Calculated properties

## ordered PbGe0.5Sn0.5 in Pmm2, at 3 GPa
r2SCAN+rVV10+SOC results
volume: 32.4 Å³ per atom

## AsCuOPd in P4/nmm
r²SCAN results
volume: 16.5 Å³ per atom

## In2Se5S in P1, -1% uniaxial strain along [001]
r2SCAN+D3(BJ) results
volume: 27.9 Å³ per atom

## OScZr in P4/nmm
GGA-PBEsol results
volume: 14.8 Å³ per atom

## CoCu2Ni in P4/mmm
PET-OMat-S (machine-learned potential) results
volume: 11.3 Å³ per atom

## Ag2CdZr in I-4m2
r2SCAN+SOC results
volume: 18.9 Å³ per atom

## AlKS2 in Ama2
SevenNet-0 (machine-learned potential) results
volume: 31.3 Å³ per atom

## NiPt2Ru3 in P4/mmm, +1.5% biaxial strain in the (100) plane
mBEEF results
volume: 13.4 Å³ per atom